SevenNet-0 (machine-learned potential) run on Mn4Ir2Rh4Pt2Al3Ga (Fmm2) finished: formation energy = -0.63 eV/atom
TM run on NaCd4P3 (R-3m), (11-20) surface, 8.6 Å film finished: EA = 4.08 eV
AM05 run on geikielite (MgTiO3) (R-3), Te substituting for Mg, 1 in 8 finished: total magnetization of the cell = 1.999 μ_B, largest local spin magnetic moment μ_spin = 0.347 μ_B
DFT-HSE06 run on AuZn5 intermetallic (P-62m) finished: single-crystal elastic constant C33 = 142.8 GPa, single-crystal elastic constant C44 = 61.56 GPa, Poisson's ratio (Voigt–Reuss–Hill average) = 0.270
DFT (LDA) run on Ca5Ir3O12 (calcium iridium oxide) (P-62m), C_O (4-fold site), 1 out of 24 finished: average DOS within approximately ±0.4 eV of the Fermi level = 0.473 states/eV per atom
DFT-PBEsol run on ordered Cs0.5Li0.5Cl (P4/nmm), Se_Cl (6-fold site), 1 out of 16 finished: substitution energy = 3.47 eV
r²SCAN+rVV10 run on Na2CdSnBr6 (sodium cadmium tin bromide) (R3), In_Sn, 1 out of 4 finished: total magnetization of the cell = 1 μ_B, largest local spin magnetic moment μ_spin = 0.360 μ_B
PBEsol+DMFT run on Hf2Ru intermetallic (P4/mmm), (110) surface, 4.5 Å thin film finished: computed E_gap = 0.00 eV
DFT-PBEsol run on ScZr2Au6 intermetallic (C2/m) finished: Debye temperature from elastic constants = 189.5 K
DFT-PBEsol run on ordered Sn0.2Ge0.8Se0.6Te0.4 (P1), neutral Ge_Te (3-fold site), 30-atom host supercell, chemical potentials taken from the elemental phases finished: energy of formation = 1.32 eV
DFT-PBEsol run on Ca2ScPt4Si3 (C222) finished: lattice constant a = 5.833 Å, cell parameter along the b axis = 5.873 Å, lattice constant c = 10.52 Å
WC run on LiZrPtGa intermetallic (F-43m), (110) surface, 8.9 Å thin film finished: vacuum work function = 3.14 eV
DFT-PBEsol run on Zr3NO (R-3) finished: formation energy = -1.93 eV/atom
DFT-HSE06 run on Ga3AlNP3 (Pmm2), Si_Ga (site 3 of 3), 1 out of 12 finished: computed width of the largest electronic gap close to E_F = 1.468 eV, computed occupied-unoccupied gap = 0.000 eV
DFT-PBEsol run on TiRu3P2 (titanium ruthenium phosphide) (Pmc21), neutral Vac_Ru (site 2 of 3), 24-atom host supercell, chemical potentials taken from the elemental phases finished: energy of formation = 2.06 eV
rVV10 run on HfTiSnS6 (hafnium titanium tin sulfide) (Cm), two-dimensional crystal, thickness 1 layer (remark: doubtful) finished: EA = 5.79 eV